Calculated properties

At the HSEsol level, Hf3Te2SeH3I3 (Cm) (remark: doubtful: it includes the strain energy of another functional's geometry) shows an energy of mixing from HfTeHI and HfSeHI in the R3m structure of 0.895 meV/atom.